Calculated properties

Formula, Symmetry, Case, Theory, Remark, Result
triclinic ordered Zr3NiSi2.5Ge0.5, P1, two dopants in close proximity, r2SCAN, doubtful: the reference from which the result counts may be unsound, defect–defect interaction energy (negative if attractive) -0.030 eV
cubic MnCo2Al, Fm-3m, -, PBEsol+DMFT, -, largest long-lived d-shell local moment in the paramagnetic state 3.191 μ_B; largest instantaneous d-electron local moment 3.423 μ_B
tetragonal Ti4CuGa5, P4/m, -, PET-OMat-S (machine-learned potential), -, heat of formation -0.41 eV atom⁻¹
trigonal YNiIn, P31m, -, r2SCAN+SOC, -, density of electronic states g(E) within roughly 0.4 eV on either side of the Fermi level 0.683 states/eV per atom
rhombohedral HfTi5AlC3, R3m, "zirconium at the hafnium position (Zr_{Hf}), sublattice concentration 1/4", r2SCAN+SOC, doubtful: it includes the strain energy of another functional's geometry, energy of substitution 0.01 eV
MoCoNi2, Cmcm, -, EAM (force field), doubtful: it relaxed to a cell whose proportions differ from the given one's by over 8%; without LO-TO splitting, top zone-centre optical mode 311 cm^-1
rhombohedral Mg4AuSn, R-3m, "neutral gold self-interstitial (Au_{i}), supercell size: 24 atoms, reference: pure elements", AM05, doubtful: it includes the strain energy of another functional's geometry, defect formation enthalpy ΔH_f -1.16 eV
monoclinic ZrTi2PdSi4, Pm, "germanium at the silicon position (Ge_{Si}) (next to 2 Pd, 2 Si and 4 Ti), Ge doping level: 6.25%", r2SCAN, -, a-axis lattice constant 5.183 angstrom; lattice constant b 3.700 angstrom; cell parameter along the c axis 6.571 angstrom; average of the 8 shortest interatomic distances from the doping site 2.660 angstrom; volume change per atom 0.715 %
InGa5Sb6, P3m1, -, vdW-DF-cx, -, calculated ε(lowest unoccupied) − ε(highest occupied) 0.000 eV
hexagonal Hf4SnC2Bi, P-6m2, "aluminum at the tin position (Al_{Sn}), sublattice concentration 1/4", HSE06, -, density of electronic states g(E) within roughly 0.4 eV on either side of the Fermi level 0.323 states/eV per atom
Zr3Hf3GeSi2, P-62m, -, HSE06, -, calculated energy gap 0.00 eV
triclinic VNCl4, P-1, "oxygen at the nitrogen position (O_{N}), sublattice concentration 1/6", HSE06+D3(BJ), -, calculated largest eigenvalue gap in the neighborhood of the Fermi level 2.620 eV; calculated ε(lowest unoccupied) − ε(highest occupied) 2.620 eV; total magnetization of the cell 1 μ_B